First-principles data

Task: estimate the Stillinger-Weber (force field) result for rhombohedral ZnHgSeTe [R3m, no. 160].
Answer: compression modulus 55 GPa

As measured, CuGaS2 (chalcopyrite, I-42d) has a bulk modulus of 94 GPa.
Q: What does PET-MAD-S 1.6 (machine-learned potential) give for orthorhombic copper gallium disulfide [Pmn2₁, no. 31]?
A: The compression modulus is 74 GPa.

Task: estimate the DFT-PBEsol result for tetragonal NbTaNa₂O₆ [P4/m, no. 83].
Answer: compression modulus 140 GPa

Q: What does PET-MAD-S 1.6 (machine-learned potential) give for Al12As9Sb2P [Pm]?
A: The compression modulus is 65 GPa.

Task: estimate the PET-OMat-S (machine-learned potential) result for monoclinic Ti₃HfSi₂Ge₂ [Pm, no. 6].
Answer: compression modulus 136 GPa

Task: estimate the EAM (force field) result for cubic Mo₂WTa [Fm-3m, no. 225].
Answer: compression modulus 254 GPa

When NaCl (Fm-3m) is measured, the bulk modulus is 24.7 GPa (halite, adiabatic).
Q: What does DFT (LDA) give for table salt?
A: The compression modulus is 32 GPa.

Task: estimate the MACE-MPA-0 (machine-learned potential) result for rhombohedral SnZnMgGeO₆ [R3, no. 146].
Answer: compression modulus 129 GPa

Task: estimate the SevenNet-0 (machine-learned potential) result for ScInN2 [P4/mmm].
Answer: compression modulus 185 GPa

Q: What does MACE-MPA-0 (machine-learned potential) give for trigonal VTaC [P3m1, no. 156]?
A: The compression modulus is 248 GPa.

Q: What does DFT-PBEsol give for Al3GaSb4 [P-43m]?
A: The compression modulus is 53 GPa.

Q: What does SevenNet-0 (machine-learned potential) give for orthorhombic Ag₂Li₂SO [Immm, no. 71]?
A: The compression modulus is 47 GPa.